First-principles data

Calculations on magnesium boron nitride (space group P4/mmm) (starting from the P4/mmm structure) with PBEsol yield a shear modulus (Hill average) of 51.12 GPa, a Young's modulus (Hill average) of 134.2 GPa, an elastic constant C11 of 277.4 GPa, an elastic constant C12 of 21.74 GPa and an elastic constant C13 of 51.35 GPa. Calculations on ScZr4Al (space group Cmmm) with PET-MAD-S 1.6 (machine-learned potential) yield a shear modulus (Hill average) of 27.91 GPa, a Young's modulus (Hill average) of 74.35 GPa, a Poisson's ratio (Hill average) of 0.332, a longitudinal speed of sound in a polycrystal of 4.500 km/s, a transverse speed of sound in a polycrystal of 2.257 km/s and an elastic Debye temperature of 268.7 K. Calculations on TiVSn2O8 (space group Immm) with PBEsol yield a shear modulus (Hill average) of 101.8 GPa, a Young's modulus (Hill average) of 263.9 GPa, a highest zone-centre vibration of the computed cell of 761.0 cm⁻¹, a largest spin moment on one atom of 0.821 μB, a Poisson's ratio (Hill average) of 0.296 and a longitudinal speed of sound in a polycrystal of 7.793 km/s. Calculations on Ba2TiSnSe6 (space group Fm-3m) with PBEsol yield a shear modulus (Hill average) of 21.77 GPa, a Young's modulus (Hill average) of 57.63 GPa, an elastic constant C11 of 93.76 GPa, an elastic constant C12 of 34.66 GPa, an elastic constant C44 of 17.72 GPa and a Poisson's ratio (Hill average) of 0.323.